Formula & System & Method & Remark & IP [eV] \\
\hline
Bi2O2ClBr & 2D slab, strained +1% along both in-plane axes & LDA & doubtful & 7.66 \\
americium(III) oxybromide & 2D slab, strained +0.75% along both in-plane axes & PBEsol+U & - & 6.53 \\
titanium(IV) sulfide & 2D slab, cell parameters taken from HfS2 & HSE & - & 6.83 \\
Ge2Bi2Se5 & 2D slab & HSE & - & 5.87 \\
Ge2SeTe & 2D slab, strained -0.75% along both in-plane axes & HLE17 & doubtful & 5.30 \\
ScSb3Se4Te2 & 2D slab, uniaxial strain εyy = +2%, y in-plane and ⊥ shortest lattice vector & r²SCAN & doubtful & 5.87 \\
TiHf3S8 & 2D slab & r²SCAN & - & 6.59 \\
GaB3N2P2 & sheet, +1% uniaxial strain in its plane, at right angles to a shortest lattice vector & r²SCAN & doubtful & 5.29 \\
cupric chloride & 2D slab, uniaxial strain εyy = -2.4%, y in-plane and ⊥ shortest lattice vector & r²SCAN+D4 & - & 7.12 \\
lead diiodide & 2D slab, strained +0.5% along both in-plane axes & WC & - & 6.33 \\
plutonium(III) chloride & 2D slab & r²SCAN & - & 5.95 \\
WSeTe & 2D slab & GGA-PBEsol & doubtful & 4.66 \\
cadmium(II) bromide & 2D slab & HSE & - & 8.00 \\
Sb4S3Se3 & 2D slab, strained +2% along both in-plane axes & r²SCAN & doubtful & 5.78 \\
SnS2 & sheet & LDA & - & 6.88 \\
chromium(III) oxide chloride & 2D slab & PBEsol+U & - & 6.87 \\
MoWS3Se & 2D slab, uniaxial strain εyy = +1%, y in-plane and ⊥ shortest lattice vector & HISS & doubtful & 6.49 \\
NpSO5 & 2D slab & HSE & - & 8.40 \\
silver monofluoride & 2D slab, strained +1% along both in-plane axes & LAK & - & 5.48 \\
ZrSe3 & sheet & GGA-PBEsol & - & 5.20 \\
SnGeS3 & 2D slab, strained +1% along both in-plane axes & GGA-PBEsol & - & 5.58 \\
hafnium disulphide & 2D slab & LDA & - & 6.41 \\
plutonium(III) bromide & 2D slab & LDA+U+SOC & - & 6.47 \\
TiSn3Se8 & sheet & MS0 & - & 5.99 \\